Simulation summary

| Crystal | Space group | Functional | Remark | Mixing energy relative to La3Pd4Ga4 and La3Pt4Ga4 in the Immm structure [meV per atom] |
|---|---|---|---|---|
| Ga4Pt2Pd2La3 | Immm | optB88-vdW | doubtful: it includes the strain energy of another functional's geometry | -27.51 |